Calculated properties

compound & system & functional & remark & defect level (+2/0) above E$_{V}$ of a-In$_{2}$O$_{3}$ [eV] \\
\hline
oxygen vacancy (V_O) close to the interface between amorphous HfO$_{2}$ and amorphous In$_{2}$O$_{3}$ & layer: amorphous In$_{2}$O$_{3}$, distance from interface 2: 0.3 Å, bonded atoms: 2 Hf + 2 In & TASK & one site in one model; one charge is only metastable; the defect moves or rebonds away from this site; not converged with the cell's size; a lower structure may be missing; the same calculation in HSE06 missed its lab check & 3.16 \\